r2SCAN meta-GGA gives a stillwellite-type AsBBaO5(10-10) slab a surface energy of 0.5 J/m2.